Simulation summary

GaAl2As3(0 1 0) [Imm2, #44] (12.1 Å slab) was studied in r2SCAN, where its surface energy per unit area equals 0.9 J m-2.
FeNiB2(0 1 0) [Amm2, #38] (7.0 Å slab) was studied in CHGNet 0.3.0 (machine-learned potential), where its surface energy per unit area equals 1.6 J m-2.
GeSc2SeTe3(1 0 0) [Imm2, #44] (5.8 Å slab) was studied in r2SCAN (remark: doubtful: it includes the strain energy of another functional's geometry), where its surface energy per unit area equals 0.1 J m-2.
LaCuSbO(1 0 1) [P4/nmm, #129] (7.6 Å slab) was studied in SevenNet-0 (machine-learned potential), where its surface energy per unit area equals 0.4 J m-2.
FeCoAs2(1 0 0) [Pmn21, #31] (6.8 Å slab) was studied in PBEsol (remark: doubtful), where its surface energy per unit area equals 1.9 J m-2.
A (11-20) slab of TiO2 (titanium(IV) oxide) [P6222, #180] (12.4 Å slab) was studied in r2SCAN, where its surface energy per unit area equals 0.7 J m-2. When TiO2 (rutile, P42/mnm) is measured, the mean surface energy is 2.2 J/m² (calorimetry).
Within SevenNet-0 (machine-learned potential), a (0 0 1) slab of CdSnO3 (cadmium metastannate) [Pnma, #62] (8.3 Å slab) is found to have a surface energy per unit area of 1.0 J m-2.
CaCuP(11-20) [P63/mmc, #194] (8.0 Å slab) was studied in PBEsol, where its surface energy per unit area equals 1.2 J m-2.
Within optB88-vdW, the (11-20) surface of wurtzite GaP [P63mc] (3.8 Å film) (remark: doubtful: it includes the strain energy of another functional's geometry) is found to have a surface energy per unit area of 0.7 J m-2. In the lab, GaP (zinc-blende, F-43m) shows a surface energy of 1.9 J/m² ((110) face).
Within LDA, wurtzite zinc telluride(11-20) (4.3 Å slab) (remark: doubtful: it includes the strain energy of another functional's geometry) is found to have a surface energy per unit area of 0.4 J m-2. In the lab, ZnTe (F-43m) shows a surface energy of 0.56 J/m² ((110) face, fracture energy, fracture experiments).
Within LDA, rutile vanadium(IV) oxide(1 0 0) [P42/mnm, #136] (11.5 Å slab) (remark: doubtful: it includes the strain energy of another functional's geometry) is found to have a surface energy per unit area of 1.1 J m-2.
antifluorite disodium telluride(1 1 1) (12.3 Å slab) was studied in MACE-MPA-0 (machine-learned potential), where its surface energy per unit area equals 0.2 J m-2.
Within BLYP, rock-salt scandium monosulphide(1 1 0) [Fm-3m, #225] (7.3 Å slab) is found to have a surface energy per unit area of 0.8 J m-2.
Within PET-MAD-S 1.6 (machine-learned potential), γ-titanium monoaluminide(1 1 0) (12.0 Å slab) is found to have a surface energy per unit area of 1.9 J m-2.
Within PBEsol, CrB-type niobium monoboride(0 0 1) [Cmcm, #63] (6.3 Å slab) is found to have a surface energy per unit area of 3.6 J m-2.
Within PBEsol, orthorhombic copper germanium selenide(0 1 0) (17.8 Å slab) (remark: doubtful: it includes the strain energy of another functional's geometry) is found to have a surface energy per unit area of 0.3 J m-2.
The (11-20) surface of HfZr [P-6m2] (8.0 Å film) was studied in PBE, where its surface energy per unit area equals 1.8 J m-2.
Within SevenNet-0 (machine-learned potential), the (110) surface of orthorhombic tridymite (SiO2) [C2221] (8.8 Å film) is found to have a surface energy per unit area of 1.5 J m-2. When SiO2 (phase not stated) is measured, the mean surface energy is 0.307 J/m² (silica).
Within PBEsol, the (11-20) surface of Cd2STe [R3m] (6.7 Å film) (remark: doubtful: it includes the strain energy of another functional's geometry) is found to have a surface energy per unit area of 0.3 J m-2.
tetragonal tin monophosphide(1 1 0) (13.5 Å slab) was studied in PBEsol+D3 (remark: doubtful: it includes the strain energy of another functional's geometry), where its surface energy per unit area equals 0.8 J m-2.
wolframite-type zinc tungsten oxide(0 1 0) (11.4 Å slab) was studied in r2SCAN, where its surface energy per unit area equals 0.5 J m-2.
Within PET-OMAD-S (machine-learned potential), a (0 0 1) slab of SnSe2 (stannic selenide) [Fd-3m, #227] (11.1 Å slab) is found to have a surface energy per unit area of 0.3 J m-2.
wurtzite beryllium selenide(11-20) [P63mc, #186] (7.3 Å slab) was studied in rSCAN (remark: doubtful: it includes the strain energy of another functional's geometry), where its surface energy per unit area equals 0.5 J m-2.
In2Ga3As5(11-20) [R3m, #160] (4.1 Å slab) was studied in PBE (remark: doubtful: it includes the strain energy of another functional's geometry), where its surface energy per unit area equals 0.4 J m-2.